Compound & Symmetry & Theory & Result \\
\hline
Ga7Sb5As2 & R3m & DFT (PBEsol) & volume 27 Å³/atom \\
rhombohedral Bi1 Ca2 O6 Sb1 & R3, rhombohedral & r²SCAN+D4 & hole mass (harmonic mean over directions) 1.768 m_e \\